Compound	Symmetry	System	Functional	Remark	Result
ordered Mg$_{0.6}$Zn$_{0.4}$O	Immm	-	RS-DDH	-	calculated energy band gap 5.34 eV
Tl$_{2}$BiOF$_{5}$	I4mm	-	hybrid DFT (HSE06)	-	mean atomic volume 21.3 Å^3/atom
Sn2HfSiO8	Cmmm	-	DD-RSH-CAM+SOC	-	calculated E$_{g}$ (direct) 5.579 eV
VIr$_{3}$	P6$_{3}$/mmc	-	PET-OMat-S (machine-learned potential)	-	min. optical phonon freq. at Γ (imag. as negative) 75.21 cm-1
In2CuGa3O6	C2/m	-3% biaxial strain in the (001) plane	hybrid DFT (HSE06)	-	calculated energy band gap 0.00 eV
Ca$_{2}$AlTaO$_{6}$	Fm$\bar{3}$m	-	DFT (r2SCAN)	without LO-TO splitting	highest Γ-point phonon frequency 926 cm-1
Ti$_{2}$AgPdGa$_{2}$	P$\bar{6}$m2	under an applied pressure of 12 GPa	N12	-	electronic DOS in a window of about ±0.2 eV centered on the Fermi energy 0.708 states/eV per atom
ordered In$_{2.5}$Ga$_{0.5}$S$_{4}$	I$\bar{4}$	-	DFT-PBEsol	-	mean atomic volume 22.8 Å^3/atom
NaNCO	Cmcm	-	evGW0@PBEsol	-	calculated energy band gap 8.36 eV
CsRbLi$_{2}$Hg$_{2}$Te$_{4}$	Cmm2	-	DFT-PBEsol	-	bulk elastic modulus 16 GPa
ZnPbF6	R-3	-	DFT-PBEsol	without LO-TO splitting	highest Γ-point phonon frequency 522 cm-1
RbCsTe	P4/nmm	-	PBEsol+D3	-	calculated E$_{g}$ (direct) 1.599 eV
MgPd$_{2}$Al	Fm$\bar{3}$m	-	DFT (r2SCAN)	-	density 7.393 g/cm^3; average nearest-neighbor distance 2.681 Å; unit-cell parameter a 6.191 Å; average of the 8 shortest interatomic distances from the Al site 2.681 Å
TlAsF$_{6}$	R$\bar{3}$	(11$\bar{2}$0) biaxial strain, ε = +1.5%	DFT (LDA)	-	calculated energy band gap 4.80 eV
AgH	P6$_{3}$/mmc	-	HISS	-	min. optical phonon freq. at Γ (imag. as negative) -1187 cm-1
Zr$_{2}$TaRh	P4/mmm	fixed Ti$_{2}$TaRh cell	DFT-PBEsol	-	basal-plane ρλ 6.738 10⁻¹⁶ Ω m²; (ρλ)_c 10.13 10⁻¹⁶ Ω m²
TaPtAl	I4mm	-	DFT-PBEsol	-	min. optical phonon freq. at Γ (imag. as negative) 110.5 cm-1; e-ph resistivity at 300 K (I ∥ ab) 18.79 μΩ·cm; ρ$_{c}$ (phonon-limited, 300 K) 15.22 μΩ·cm; electron-phonon interaction constant lambda 0.217; electron mean free path at 300 K 16.62 nm
ZrTiCu2Si4	P4mm	-	HSE03	-	mean atomic volume 14.5 Å^3/atom
TaB$_{2}$F$_{8}$	C2/m	-	r²SCAN+rVV10	-	mean atomic volume 13.3 Å^3/atom
NbTaCr	Imma	-	DFT-PBEsol	-	θ$_{D}$ from elastic constants 348.7 K
Ag3TiAl4	P4/mmm	-	DFT (r2SCAN)	without LO-TO splitting	highest Γ-point phonon frequency 302 cm-1
4H-Ag	-	uniaxial strain ∥ [11$\bar{2}$0]: -1.2%	EAM (force field)	-	min. optical phonon freq. at Γ (imag. as negative) 52.52 cm-1
Ag2MgSiTe4	I-42m	-	SevenNet-l3i5 (machine-learned potential)	-	bulk elastic modulus 37 GPa
ordered MgS$_{0.5}$Te$_{0.5}$	P3m1	(0001) biaxial strain, ε = +1.5%	DFT (r2SCAN)	-	E(ε) − E(0) 2.969 meV atom⁻¹; mean in-plane stress σ$_{∥}$ (positive = tensile) 1.138 GPa
LuRhF$_{6}$	R$\bar{3}$	-	DFT-PBEsol	-	⟨ε$_{∞}$⟩ 2.779; directionally averaged long-wavelength refractive index 1.667
BaMg$_{2}$AgAu	I4mm	-	DFT (LDA)	-	formation enthalpy -0.44 eV atom⁻¹
ordered ZnTe$_{0.5}$Se$_{0.5}$	Cm	(001) biaxial strain, ε = +2.4%	DFT (r2SCAN)	-	E(ε) − E(0) 3.209 meV atom⁻¹; mean in-plane stress σ$_{∥}$ (positive = tensile) 0.693 GPa
GeHf$_{2}$SiSb$_{2}$	P$\bar{4}$m2	-	DFT-PBEsol	-	formation enthalpy -0.57 eV atom⁻¹
LaPt2Al2B	P4/mmm	-	DFT-PBEsol	-	formation enthalpy -0.68 eV atom⁻¹
Ni2AgGa2	P-3m1	-	DFT (r2SCAN)	-	density 8.348 g/cm^3; average nearest-neighbor distance 2.405 Å; unit-cell parameter a 4.177 Å; lattice parameter c 4.800 Å; average of the 8 shortest interatomic distances from the Ni site 2.506 Å
K$_{2}$LaBiSe$_{4}$	P2/m	-	vdW-DF3-opt1	-	mean atomic volume 30.4 Å^3/atom
ordered Al$_{0.5}$In$_{0.5}$N	P$\bar{4}$m2	uniaxial strain ∥ [100]: +2%	optB88-vdW	-	mean atomic volume 13.2 Å^3/atom